YAl₂GaN₄ (Cmmm) | GGA-PBEsol (remark: doubtful) | average electron effective mass 0.33 m_0
InSc3N4 (R3m), +3.6% biaxial strain in the (0001) plane, other dimensions held | r2SCAN meta-GGA | average electron effective mass 0.29 m_0
InGaB₂As₄ (Cm) | DFT-LDA (remark: doubtful: the gap is so narrow that the bands may be inverted) | average electron effective mass 0.18 m_0
monoclinic hafnium dioxide, ε_biax = -0.75% in the (001) plane | mBJ | average electron effective mass 1.36 m_0
AgAlSiSe4 (I-4) | v2-sregTM | average electron effective mass 0.24 m_0
cubic perovskite AgNiF₃ | HSE06 hybrid DFT | average electron effective mass 0.48 m_0
diarsenic trisulfide (P1̄), under uniaxial strain of +1.5% in the [010] direction | rev-vdW-DF2 | average electron effective mass 0.67 m_0
KBe₂BO₃Cl₂ (R32) | r2SCAN meta-GGA | average electron effective mass 0.49 m_0
alpha-elemental boron | HSE03 (remark: doubtful) | average electron effective mass 1.23 m_0 [measured: B (β-rhombohedral, R-3m): electron mass 4.5 m_e]
Hf₂Sn₃S₆Se₄ (P3m1), pressure: 2 GPa | r2SCAN+rVV10 | average electron effective mass 0.50 m_0
Be₂BO₃H (R3̄c), ε_biax = +3% in the (0001) plane | GGA-PBEsol | average electron effective mass 1.89 m_0
Mg₃Cd₂HgSe₆ (P3m1) | SCAN | average electron effective mass 0.13 m_0
monoclinic tungstic oxide (P2₁/c), +3% [010]/[001] shear strain | HSE06 hybrid DFT | average electron effective mass 0.42 m_0 [measured: unstrained WO3 (P21/c): electron mass 0.9 m_e (298 K, approximate value)]
RaCaScNbO₆ (F4̄3m) | LAK (remark: doubtful) | average electron effective mass 0.71 m_0
HgZn₃S₄ (P3m1), ε_biax = +2% in the (0001) plane, all other strains zero | GGA-PBEsol | average electron effective mass 0.11 m_0
8H-zinc(II) sulfide, ε_biax = +1.2% in the (112̄0) plane | GGA-PBEsol | average electron effective mass 0.17 m_0 [measured: unstrained ZnS (phase not stated): electron mass 0.28 m_e (at Γ)]
SrHfSn₂O₆ (F4̄3m) | TASK (remark: doubtful) | average electron effective mass 0.39 m_0
MgNa₂SnS₄ (P4̄2m), in the MgAg₂SnS₄ lattice | r2SCAN meta-GGA | average electron effective mass 0.33 m_0
Li₅HF₄ (R3̄m), ε_biax = +3% in the (0001) plane | mBJ | average electron effective mass 0.91 m_0
C₅H₁₀N₁₀O₂ (P1̄), pressure: 2 GPa | rVV10 (remark: doubtful) | average electron effective mass 4.90 m_0
InAl₅Sb₆ (Pm), ε_biax = +1% in the (001) plane | mBJ (remark: doubtful: the result may have an error that comes from the set-up or the analysis) | average electron effective mass 0.19 m_0
C₁₆H₁₁N₃ (P1̄) | DFT-LDA | average electron effective mass 5.72 m_0
C22H12N2O2S (P-1), at 1 GPa | HSE06+D3(BJ) (remark: doubtful: the cell isn't fully relaxed) | average electron effective mass 4.36 m_0
C4H6S2 (Fdd2) | r2SCAN+D3(BJ) | average electron effective mass 1.15 m_0
C₇H₈S (P2₁), ε_biax = +3.6% in the (010) plane, all other strains zero | HSE06+D3(BJ) | average electron effective mass 1.34 m_0
SrZn₂O₃ (Immm) | HLE16 | average electron effective mass 0.36 m_0
Lu₂SeO₅ (Aem2), in the Bi₂SeO₅ lattice | r2SCAN+D3(BJ) | average electron effective mass 1.00 m_0
In3Al5PAs7 (R3m) | r2SCAN meta-GGA | average electron effective mass 0.10 m_0
Ca₃SiN₃ (R3̄), in the Sr₃SiN₃ lattice | r2SCAN meta-GGA | average electron effective mass 0.78 m_0
MgAg₂SiTe₄ (I4̄2m), uniaxial strain ∥ [110]: -1.5%, transverse dimensions constant | r2SCAN meta-GGA | average electron effective mass 0.15 m_0
C₆H₁₂N₂S₄ (P1̄), pressure: 2 GPa | TASK | average electron effective mass 0.54 m_0
Ba₂OsBiO₆ (R3̄) | GGA-PBEsol (remark: doubtful: the gap is so narrow that the bands may be inverted) | average electron effective mass 0.51 m_0